Within r2SCAN+SOC, SrAu2ZnSn (100) (I-4m2) (film 4.4 angstroms in thickness) is found to have a work function of 3.69 eV.